Compound, Functional, Remark, Mn_Cu–V_Cu pair migration barrier along [1-10] [eV], Mn_Cu–V_Cu pair migration barrier along [11-1] [eV], Diffusion barrier of the Mn interstitial or interstitialcy along [1-10] [eV], Diffusion barrier of the Mn interstitial or interstitialcy along [11-1] [eV]
Mn diffusion along the Σ3 (112)[1-10] symmetric tilt grain boundary in fcc Cu, r2SCAN, this method missed its lab check, 0.60, 0.87, 0.84, 0.86